{"compound": "Ru₃PtNi₃Ge₄", "space_group": "P3m1, #156", "system": "neutral antisite Ru on the Ge sublattice (8-fold site), 33-atom supercell", "method": "AM05", "electronic density of states near the Fermi level (within about 0.4 eV) [states/eV per atom]": 0.798}
{"compound": "Ti₂V₁₃W₁₂", "space_group": "Cm, #8", "system": "long dopant–dopant distance", "method": "optB86b-vdW", "electronic density of states near the Fermi level (within about 0.4 eV) [states/eV per atom]": 1.094}
{"compound": "Sc₂Ir", "space_group": "Fd3̄m, #227", "system": "W dopant on a Sc site (6-fold site), substituted fraction x = 1/16", "method": "r²SCAN", "electronic density of states near the Fermi level (within about 0.4 eV) [states/eV per atom]": 0.758}
{"compound": "ScNbPd₆", "space_group": "P4/mmm, #123", "method": "GGA-PBEsol", "electronic density of states near the Fermi level (within about 0.4 eV) [states/eV per atom]": 0.455}